We ran MACE-MPA-0 (machine-learned potential) on a neutral gallium monovacancy (V_Ga) in CuAu-ordered AlGaAs2 [P-4m2, No. 115] (32-site supercell, all Δμ = 0 relative to the elemental phases) and found that its energy of formation is 2.78 eV.